Simulation summary

Tl-substituted GaP (F-43m, 3.12% Tl occupancy on the Ga site, 7.7×10²⁰ cm⁻³), without spin-orbit coupling, periodic arrangement of neutral dopant atoms, undoped bulk r2SCAN cell dimensions by DFT (r2SCAN) (remark: not checked against measurements) -> relative conduction band velocity at E_F assuming one electron per dopant (doped over undoped, with the dopant-array band-folding correction) 0.99, spectral weight of the unfolded conduction band at the hypothetical E_F for n = N_dopant 95 %, Tl character of the conduction band at the Fermi level corresponding to one electron per dopant 3.1 %, projection of the pristine host conduction band onto the atom the dopant replaces, at the Fermi energy assuming one electron per dopant 1.9 %
free-standing ZrO2 slab (parent phase: monoclinic P21/c, orientation: (001), cation layers: 6), 2x1 cell, bare film, Sr-doped at 1 Zr sites with 1 O vacancy, cell area 54 Å², dopants in the 2nd cation layer by r2SCAN+rVV10 (remark: not checked against measurements) -> ΔE_sol (host + rock-salt SrO → doped host + monoclinic ZrO2) 0.349 eV per Sr, change in vacuum-level discontinuity on dopant incorporation (surface near the dopants minus remote surface) -1.02 eV
Al adatom, S side, on free-standing monolayer Janus 2H-MoSSe by hybrid DFT (HSE06) -> stable charge state at midgap Fermi level 1 e, stable charge state, max. 1 e, most negative stable charge state 0.00 e
Ga-Zn-O in the amorphous phase (Ga:Zn at. ratio 2:1), O atom (neighbours Ga at 1.86 Å (which has 4 O), Ga at 1.89 Å (4 O), Ga at 2.00 Å (4 O); 2.58 Å from the defect) at an O vacancy holding one H (charge +1; as H on metal; the missing O was bonded to 2 Ga and 1 Zn; nearest metals Ga at 1.7 Å, Zn at 1.8 Å, Ga at 3.0 Å, Zn at 3.3 Å and Ga at 3.5 Å) by r2SCAN ΔSCF (remark: not checked against measurements; a learned potential made the glass; without the cell's charged background, about 0.2 eV higher per unit of positive charge) -> O 1s chemical shift in binding energy, referenced to the average of all O sites in the defect-free film 0.19 eV
zinc-blende GaP [F-43m], As on Ga's site, net spin 1 μB at charge +1 and 0 μB at charge 0 by r2SCAN + one-dimensional multiphonon theory with HSE06 coupling (remark: from an extrapolated curve; other routes probably dominate; such values missed their lab check badly, and real capture can be far faster) -> σ_n (direct multiphonon, 300 K, q = +1) 2e-23 cm²
Ru [Fm-3m], under a constant hydrostatic pressure of 4 GPa, in tension along [111], other stresses relaxed, stress and strain counted from the hydrostatic state by DFT (r2SCAN) (remark: past the first instability in r2SCAN) -> minimum Ru–Ru distance at maximum stress among atoms that are neighbors in the unstrained crystal 2.59 angstrom, largest separation of initially neighboring ruthenium atoms at the highest stress reached 3.01 angstrom
MoSi2 [No. 139], random substitution of silicon by molybdenum, starting from ferromagnetic order, with defects on 9% of silicon positions, or 5.8 out of 100 sites in the crystal by DFT-PBEsol (remark: relaxed without spin) -> shortest Mo–Mo distance 2.37 angstrom, smallest separation between any molybdenum atom and its nearest silicon neighbour 2.40 angstrom, shortest Si–Si distance 2.42 angstrom
hexagonal La2O3 [P-3m1], Cu on La's site by DFT (r2SCAN) -> shortest Cu–O separation, defect charge 0 1.84 angstrom, displacement of Cu from the lattice site in charge state 0 1.07 angstrom, shortest Cu–O separation, defect charge -1 1.91 angstrom, displacement of Cu from the lattice site in charge state -1 1.03 angstrom, shortest Cu–O separation, defect charge -2 1.84 angstrom, displacement of Cu from the lattice site in charge state -2 1.07 angstrom
amorphous SiO2 surface with 4.1 OH groups per nm², band of the Si-O stretch of O bonded to Hf and Si (one mode per cell) at the reacting site before the step O-H* + (O)2Hf(NEtMe)2* → (O)3Hf(NEtMe)* + HNEtMe (earlier: Hf(NEtMe)4 binds at O-H and loses NEtMe as HNEtMe, then the grafted group loses NEtMe as HNEtMe to another O-H), 1.5 nm² per periodic cell by rev-vdW-DF2 (remark: one small patch, and a learned potential made the glass) -> average bond length for the stretching mode 1.624 angstrom
amorphous mixed oxide of indium, gallium and zinc in the atomic proportions 1:4:1, Ga atom (neighbours O at 1.82, 1.86 and 1.95 Å; nearest metal Zn at 2.62 Å; 3.17 Å from the defect) with the most spin in its sphere at an O vacancy holding one H (charge 0; as H on metal; the missing O was bonded to 1 In, 1 Ga and 1 Zn; nearest metals Zn at 2.3 Å, Ga at 2.4 Å, In at 2.6 Å, Ga at 2.9 Å and Zn at 3.1 Å) by DFT (r2SCAN) (remark: a learned potential made the glass; this form is never the stable one in HSE06) -> atomic s spin population ρ_s in the PAW sphere 0.118 electrons, spin-up minus spin-down p occupancy of the atom's PAW sphere 0.098 electrons, atomic d spin population ρ_d within the PAW radius 0.010 electrons
dimerized Si0.5Ge0.5(100)-(2×1) with all dimer atoms singly capped by hydrogen, etch step (*Ge)(*GeH)(*Si)Si(OH) + H2O(g) + H2O(g) → (*Ge)(*Si)Si(OH)2 + *GeH2 + H2O(g) (H2O breaking the Si-Ge dimer bond, with a second H2O as the proton's relay), central Si, starting bonds to O/Si/Ge/Ge = 1.66/2.36/2.40/2.46 Å, dissociation of the 2.46 Å bond, 1.22 nm² per cell by transition-state theory on HSE06-D3(BJ)//r2SCAN+rVV10 with a ωB97M-V cluster correction (remark: r2SCAN+rVV10 missed its lab check on barriers; one random arrangement of the alloy; the saddle may be that of another motion) -> decadic logarithm of the barrier-crossing rate constant in s⁻¹ from the adsorbed state at 25 °C -4.4, decadic logarithm of the barrier-crossing rate constant in s⁻¹ from the adsorbed state at 250 °C 2.3, decadic logarithm of the barrier-crossing rate constant in s⁻¹ from the adsorbed state at 600 °C 5.8
gas-phase dissociative ionization e⁻ + WCl5(NMe3) → WCl4(NMe3)⁺ + Cl + 2 e⁻ by ωB97M-V//ωB97X-D3(BJ) (remark: not checked against measurements) -> thermodynamic threshold energy at 0 K 9.94 eV
pristine Al(111), Si atom (in Cl3Si; bonded to 3 Cl, and to Al of the surface) of the adsorbed product of the step SiCl4 → SiCl3* + Cl*, adsorbed at a surface density of 0.91 × 10¹⁴ per cm² by r2SCAN+rVV10 (remark: the product may have lower forms) -> shortest Si–Cl bond length 2.07 angstrom, d_max(Si–Cl) 2.08 angstrom, distance from adsorbate Si to the bonded surface Al atom 2.47 angstrom, Δz above the uppermost heavy atom of the adsorbate-free surface 2.6 angstrom
substitutional W on the Co sublattice at the Σ5 (310)/[001] STGB in fluorite CoSi2, A = 0.89 nm² per solute by RPBE (remark: not checked against measurements; a lower, rearranged form isn't counted; the solute relaxes over 1 Å off that site) -> segregation energy from its most stable form, off the lattice sites beside an empty Co site, in bulk CoSi2 (negative if bound) (most stable site) -1.99 eV
Ti(N(CH3)2)3Cp adsorbed on Si-terminated C54-TiSi2(111) precovered with 7.7 CH3 per nm², slab cell with a surface area of 1.82 nm² by r2SCAN+rVV10//rev-vdW-DF2 (remark: the same calculation in rev-vdW-DF2 missed its lab check on clean surfaces; it binds differently on the clean surface) -> change in adsorption energy relative to the clean surface (positive = weaker binding) 0.63 eV
reaction ZrCp2Cl* → ZrCpCl* + (Cp)* on Si-terminated ZrSi2(021) (axes c < a < b) by RPBE//rev-vdW-DF2 (remark: DFT didn't follow the whole path) -> forward activation barrier from the adsorbed reactant 1.17 eV
an SnS-type monolayer of SnGeSSe (Ge and S above, Sn and Se below), in a form that is relaxed from a start with the two planes slid opposite ways, and the metals close together between the chalcogens, on the polar form's lattice by DFT (LDA) (remark: not checked against measurements) -> relative energy (polar phase set to zero) 64.46 meV per 4-atom cell
bare Ir(111), Si atom (in a molecule with no bond to the surface; bonded to 3 Cl and Si; one of 2 alike) of intact adsorbed Si2Cl6, coverage 0.98 per nm² by r2SCAN on r2SCAN+rVV10 geometries (remark: at best metastable, as a reacted form is lower) -> ground-state Bader charge of Si 2.18 e
amorphous mixed oxide of indium, gallium and zinc in the atomic proportions 1:2:1, O atom (bonded to 2 In, 1 Ga and 1 Zn; 3.12 Å from the defect) at an O vacancy holding one H (charge +1; as H on metal; the missing O was bonded to 2 Ga and 1 Zn; nearest metals Ga at 1.7 Å, Zn at 2.2 Å, Ga at 2.9 Å, Ga at 3.0 Å and Zn at 3.3 Å) by DFT (r2SCAN) (remark: such values missed their lab check; a learned potential made the glass; includes a lasting rearrangement of the glass) -> C_Q (e²qQ/h) of ¹⁷O 4.72 MHz, EFG asymmetry parameter η 0.14
Ga-Zn-O in the amorphous phase (Ga:Zn at. ratio 5:1), O atom (bonded to 3 Ga at 1.85 to 1.89 Å) (the 3rd highest in coupling of 3 such), defect-free, melt-quenched sample 6 by HSE06 on r2SCAN geometries (remark: such values missed their lab check; a learned potential made the glass) -> C_Q (e²qQ/h) of ¹⁷O 5.25 MHz
Si at the coincidence interface of Ir(111) with Ti(0001), one solute atom per 1.02 nm², matched at 16:13 surface cells, rotated by 13.9°, Ti strained by 2.7% and 2.7% by DFT-PBEsol (remark: the same calculation in r2SCAN missed its lab check; an idealized interface, with no sites tried inside the Ti; the interface's composition is only metastable; a lower structure may exist; the conductor would break within itself first) -> Rice-Wang change in work of separation per solute atom, solute on the Ir fracture surface (negative if embrittling) -0.64 eV
ionization equilibrium [Sn(C3H3O4)(H2O)3]⁺ ⇌ H⁺ + [Sn(C3H2O4)(H2O)2] + H2O in aqueous media, ligand, in any protonation state: malonate by LC-ωPBE-D3(BJ)/SMD//B3LYP-D4 with no outer waters and a literature proton hydration energy (remark: the same calculation in ωB97M-V/SMD missed its lab check; the method's mean absolute error on like measurements is 4.1 log units) -> negative base-10 logarithm of the acid dissociation constant at 25 °C -1.7
Y on Ti's site in amorphous Ti35Al15N50, mean over sites by RPBE on r2SCAN geometries (remark: not checked against measurements; a learned potential made the glass; only 1 site gave a value; sites were chosen for an easy hop of the host's atom) -> binding energy of the solute–V_Ti pair at neighbouring sites (positive = bound) 0.87 eV
Si-substituted diamond (Fd-3m, Si/(Si+C) = 0.781%, Si content 1.4×10²¹ cm⁻³), without spin-orbit coupling, periodic arrangement of neutral dopant atoms, undoped bulk r2SCAN cell dimensions by LAK on r2SCAN geometries (remark: not checked against measurements) -> host-band free-carrier density normalised to the dopant density 0.00
antiparallel bilayer of WGe2N4 midway between AbBcBbA BaAcAaB and AbBcBbA CbBaBbC stacking, stacking listed bottom to top, anions in uppercase by rev-vdW-DF2 (remark: not checked against measurements) -> energy of this stacking minus that of AbBcBbA BaAcAaB stacking 34.55 meV per unit cell, van der Waals gap (distance between facing atomic planes) 2.998 angstrom
amorphous mixed oxide of indium, gallium and zinc in the atomic proportions 3:2:1, In atom (bonded to 5 O; 2.67 Å from the defect) at an O vacancy (charge +2; the missing O was bonded to 4 In; nearest metals In at 2.4 Å, In at 2.4 Å, In at 2.6 Å, In at 2.7 Å and Ga at 3.3 Å) by LAK on r2SCAN geometries (remark: such values missed their lab check, which had only other elements; a learned potential made the glass; includes a lasting rearrangement of the glass) -> ¹¹⁵In quadrupolar coupling constant C_Q 177 MHz
polar orthorhombic Hf0.5Zr0.5O2 (space group Pca2_1) with 3.12% of the cations replaced by Ba and 3.12% by W, σ = 0, one Hf15Zr15BaWO64 SQS supercell, coherent polarization reversal with polar/spacer layer exchange by DFT (r2SCAN) (remark: not checked against measurements) -> transition-state energy for polarization switching, relative to the initial polar state 41.0 meV per formula unit, energy of the polarization-reversed state with respect to the starting state, for a fixed dopant arrangement 1.3 meV per formula unit, spontaneous polarisation along c, taken as half the switched charge 49.1 μC cm⁻²
In-Zn-O in the amorphous phase (In:Zn at. ratio 1:5), Zn atom (bonded to 4 O; 2.84 Å from the defect) at interstitial H (charge -1; as a hydroxyl; nearest metals Zn at 2.4 Å, Zn at 2.5 Å, Zn at 2.7 Å, Zn at 2.8 Å and Zn at 2.8 Å) by HSE06 on r2SCAN geometries (remark: such values missed their lab check; a learned potential made the glass; it may ionize in a larger cell; metals trap two of the electrons, and in HSE06 such forms are almost never as stable as charge +1) -> ⁶⁷Zn C_Q 15.7 MHz
polar orthorhombic (Pca21) Hf0.5Zr0.5O2 with Zn on 3.12% of the cation sites and W on 3.12% of the cation sites, stress-free, one quasi-random Hf15Zr15ZnWO64 cell, uniform polarization reversal through the tetragonal structure by r2SCAN+rVV10 (remark: the tetragonal structure is no minimum here, so the path may pass by others) -> V_TS per cation 33.52 Å^3, calculated E_g (at the transition state) 3.10 eV
cubic Y2O3 [Ia-3], P on O's site by hybrid DFT (HSE06) -> shortest P–O separation, defect charge +7 1.53 angstrom, displacement of P from the lattice site in charge state +7 2.36 angstrom
gas-phase abstraction Rh(MeCp)(chd) + CH3 → Rh(cyclo[C(CH2)CHCHCHCH])(chd) + CH4, chd: 1,3-cyclohexadiene by ωB97M-V//ωB97X-D3(BJ) (remark: this method missed its lab check on transition metals' reaction enthalpies) -> enthalpy of reaction at 298 K -54.7 kJ/mol, Δ_rG(100 °C, 1 bar) -52.1 kJ/mol, Δ_rG(200 °C, 1 bar) -51.2 kJ/mol, Δ_rG(300 °C, 1 bar) -50.3 kJ/mol, Δ_rG(400 °C, 1 bar) -49.3 kJ/mol
bare Ta(110), C atom (bonded to O and Mo, and to 3 Ta of the surface; one of 4 alike) of intact adsorbed Mo(CO)6, coverage 0.81 per nm² by RPBE ΔSCF on r2SCAN+rVV10 geometries (remark: not checked against measurements) -> C 1s core-level shift (work function of the adsorbate-free surface added) with respect to C bound to O and Mo in gaseous molybdenum hexacarbonyl -4.13 eV